Computed values

pristine Ru(0001), Br atom (bonded to Ti, and to 3 Ru of the surface; one of 2 alike) of intact adsorbed TiBr4, coverage 0.99 per nm² by RPBE ΔSCF on r2SCAN+rVV10 geometries (remark: its lab check passed, but had no case like this; partly dissociated, with a bond stretched by over 18%) -> Br 3d5/2 binding energy (referenced to the Fermi level, calibrated to one measured line) 69.69 eV